orthorhombic Zn$_3$V$_2$O$_8$ (trizinc divanadate) [Cmce], Ag$_{\mathrm{V}}$ center, site fraction 1/4 | DFT-r2SCAN | net spin magnetization integrated over the cell 4 μ_B | highest spin moment of any atom 0.787 μ_B
tetragonal SnIr$_2$LaSb [P4/nmm], (100) surface, 6.6 Å thick | HISS+SOC | electron work function 4.0 eV
tetragonal CrLiKO$_4$ [I$\bar{4}$], Ta$_{\mathrm{Cr}}$ center, site fraction 1/4 | DFT-r2SCAN (remark: doubtful: the cell's symmetry or starting geometry may have kept it from a lower structure) | avg. dopant–NN distance (4 neighbors) 1.848 angstrom
CaMgAgGa [F-43m], (110) surface, 12.2 Å film | DFT-r2SCAN | electronic density of states near the Fermi level (within about 0.2 eV) 0.459 states/eV per atom
tetragonal Ru$_2$ScGe$_2$ [I4/mmm], neutral V$_{\mathrm{Ge}}$ center, supercell of 25 atoms | DFT-PBEsol | electronic density of states near the Fermi level (within about 0.4 eV) 0.630 states/eV per atom
monoclinic In$_2$CuSe$_3$Cl [Cm] | r2SCAN+D3(BJ)-ATM | m$_e$* 0.16 m₀
hexagonal Sc$_4$GeN$_3$ [P6$_3$/mmc] | DFT-HSE06 | elastic stiffness constant C$_{33}$ 324.7 GPa | elastic stiffness constant C$_{44}$ 116.9 GPa | Poisson's ratio (Voigt–Reuss–Hill average) 0.203
IrCu3 [R-3m], (11-20) surface, 6.5 Å film | DFT (LDA) (remark: doubtful: it includes the strain energy of another functional's geometry) | surface energy γ 2.8 J m-2
rhombohedral AcFBrI [R3m] | HSEsol | computed E$_g$^dir 4.499 eV
rhombohedral ZrTe$_2$ (zirconium(IV) telluride) [R$\bar{3}$m], freestanding sheet, 1 layer thick | r2SCAN+D3(BJ) | formation energy -1.0 eV per atom
orthorhombic Sn$_2$Pd$_8$Pt [Immm], (001) surface, 17.8 Å thick | DFT-r2SCAN | surface energy γ 1.5 J m-2
tetragonal NiHf$_4$Ge [I422], (100) surface, 12.9 Å thick | r2SCAN-L | electronic density of states near the Fermi level (within about 0.2 eV) 1.073 states/eV per atom
tetragonal ThNCl (thorium nitride chloride) [P4/nmm] | PET-MAD-S 1.6 (machine-learned potential) | formation energy -2.5 eV per atom
tetragonal Rh$_4$YGe$_2$ [P4$_2$/mnm], (001) surface, 9.6 Å thick | HISS | electron work function 4.4 eV
YNi2Zn [Pmma], (001) surface, 6.5 Å film | DFT-PBEsol | electron work function 3.6 eV
Pt$_2$SSe$_3$, As$_{\mathrm{Se}}$ center (site 2 of 2) in a sheet, site fraction 1/12 | DFT-PBEsol (remark: doubtful) | electron work function 5.4 eV